| crystal | space group | system | method | remark | result |
|---|---|---|---|---|---|
| LaInO3 | P21/m | (010) surface, 8.2 Å film | HSE06 | - | computed minimum vertical band gap 3.979 eV |
| Ag3Cu2 | P4mm | (110) surface, 6.1 Å film | HSE06 | doubtful | electronic density of states near the Fermi level (within about 0.2 eV) 0.197 states/eV per atom |
| Sr5Mg4Zn | P4/mmm | - | GGA-PBEsol | - | electronic density of states near the Fermi level (within about 0.4 eV) 0.846 states/eV per atom |
| ReGaSi(110) slab | P4/nmm | film 4.5 angstroms in thickness | GGA-PBEsol | - | workfunction 4.51 eV |
| Ta4AlSi(100) slab | I422 | film 12.4 angstroms in thickness | SOGGA | - | electronic density of states near the Fermi level (within about 0.2 eV) 0.758 states/eV per atom |
| Mo2S2SeTe | C2/m | two-dimensional structure, 1 monolayer | r²SCAN+rVV10 | doubtful | electron affinity 3.73 eV |
| IrNi3Si2 | Pmc21 | Fe_Ni (next to 8 Ni and 5 Si), 1 out of 12 | r²SCAN+rVV10 | - | electronic density of states near the Fermi level (within about 0.4 eV) 0.324 states/eV per atom; near-E_F spin polarization -18.44 %; net spin magnetization integrated over the cell 2.543 Bohr magnetons; maximum local spin moment 2.526 Bohr magnetons |
| MgHf2Zr | P4mm | - | HSE06 | - | computed energy gap 0.00 eV |
| Al2NP | P3m1 | O_P (site 2 of 2), 1 out of 8 | GGA-PBEsol | - | substitutional energy -3.68 eV |
| sodium calcium pyrophosphate | P-1 | Si_P (site 2 of 2), 1 out of 8 | HSE06 | - | unit-cell edge length a 5.418 Å; unit cell dimension b 7.205 Å; lattice parameter c 8.944 Å; average bond length at the dopant site (4 nearest neighbors) 1.620 Å; relative change in volume per atom 1.025 % |
| Zr2Ag2InSn3 | Fmmm | - | r²SCAN | - | volume 21.2 Å^3/atom |
| BaZnSi(11-20) slab | P63/mmc | film 8.6 angstroms in thickness | GGA-PBEsol | - | computed energy gap 0.00 eV |
| V11Ir | Immm | - | HSE06 | - | computed energy gap 0.00 eV |
| BaAl2Ge2 | I4/mmm | Ga_Ge, 1 out of 10 | r²SCAN | doubtful: it includes the strain energy of another functional's geometry | substitutional energy 0.56 eV |
| ordered In0.6Al0.4Sb(11-20) slab | R3m | film 6.8 angstroms in thickness | TASK | - | computed minimum vertical band gap 1.044 eV |
| CdZn2S2Se | P63mc | - | GGA-PBEsol | - | volume 22.0 Å^3/atom |
| Hf5SnSb2 | C2/c | In substituting for Sn, 1 in 4 | LDA | doubtful: it includes the strain energy of another functional's geometry | substitutional energy 0.22 eV |
| Fe5B2Si | I4/mcm | Mn_Si, 1 out of 4 | r²SCAN | - | substitutional energy 2.47 eV |
| ordered Hf2.5Ti2.5Ge3 | Amm2 | neutral V_Ge (site 3 of 4), 32-atom host supercell | SG4 | - | electronic density of states near the Fermi level (within about 0.4 eV) 0.744 states/eV per atom |
| TiCr3Te8 | R-3m | sheet, 2 layers | r²SCAN+rVV10 | - | electronic density of states near the Fermi level (within about 0.2 eV) 0.335 states/eV per atom; near-E_F spin polarization 37.70 %; maximum local spin moment 3.091 Bohr magnetons |
| Co4NiCu(11-20) slab | P3m1 | film 7.4 angstroms in thickness | SOGGA | doubtful: it includes the strain energy of another functional's geometry | specific surface energy 2.90 J/m^2 |
| GaGe2Sb | I-42d | - | r²SCAN+SOC | doubtful: it includes the strain energy of another functional's geometry | formation energy from the elements -0.01 eV per atom |
| zinc sulphate | Pnma | As_O (site 2 of 3), with 6.25% arsenic | r²SCAN | - | net spin magnetization integrated over the cell 1 Bohr magnetons; maximum local spin moment 0.414 Bohr magnetons |
| Cs2MgCdSbAs | I212121 | - | PET-OMat-S (machine-learned potential) | - | polycrystalline shear wave velocity 1.542 km s⁻¹; Debye temperature derived from elastic moduli 154.5 K |
| Mg2LaZnP3 | P63/mmc | Sb_P (3-fold site), 1 out of 18 | HISS | - | computed largest gap near E_F 1.261 eV; computed gap between the highest occupied and lowest unoccupied levels 1.261 eV |
| BaPd2P2 | Cmme | Ni_Pd (4-fold site), 1 out of 12 | GGA-PBEsol | - | electronic density of states near the Fermi level (within about 0.4 eV) 0.540 states/eV per atom |
| Rb2LaBiSe4 | P2/m | Ge_Bi, 1 out of 4 | r²SCAN | - | net spin magnetization integrated over the cell 1 Bohr magnetons; maximum local spin moment 0.162 Bohr magnetons |
| Hf4NbMoC6 | Amm2 | - | PET-MAD-S 1.6 (machine-learned potential) | - | Hill-averaged shear modulus G_H 134.6 GPa; polycrystalline Young's modulus (Hill) 341.1 GPa; ω_max(Γ) of the simulation cell 690.6 cm-1; VRH Poisson's ratio 0.267; longitudinal sound velocity v_l (polycrystalline) 6.100 km s⁻¹; polycrystalline shear wave velocity 3.439 km s⁻¹ |
| half-Heusler LuPtSb(110) slab | - | film 6.8 angstroms in thickness | HISS | doubtful: it includes the strain energy of another functional's geometry | specific surface energy 1.37 J/m^2 |
| BaRh2GeP | I4mm | (100) surface, 6.0 Å film | GGA-PBEsol | - | electronic density of states near the Fermi level (within about 0.2 eV) 0.551 states/eV per atom |
| AgAuPdSn(110) slab | F-43m | film 13.8 angstroms in thickness | GGA-PBEsol | - | workfunction 4.62 eV |
| NbSe5 | Cmcm | - | HSE06+D3(BJ) | doubtful | electronic density of states near the Fermi level (within about 0.4 eV) 0.278 states/eV per atom |